Simulation summary

DFT (r2SCAN) gives ordered CdTe₀.₁₂₅Se₀.₅S₀.₃₇₅ (space group Cm) a CBM effective mass of 0.11 m0. MS-B86bl predicts that a V_As[0] center (next to 2 Al and 2 In) in ordered In₀.₂₅Ga₀.₅Al₀.₂₅As (space group Pmm2) (calculated in a cell of 32 atoms) has a theoretical largest energy gap near the Fermi level of 0.206 eV and a theoretical HOMO-LUMO gap of 0.000 eV. Measurements on Cs2WBr6 (Fm-3m) find a formation enthalpy of -1132 kJ/mol, or -1.304 eV/atom (single crystal, 298 K). DFT (r2SCAN) predicts that Cs2WBr6 (space group Fm-3m) has an E_f of -1.35 eV/atom. DFT (r2SCAN) predicts that the (100) surface of Pd8Au (space group I4/mmm) (4.1 Å film) has a workfunction of 4.53 eV.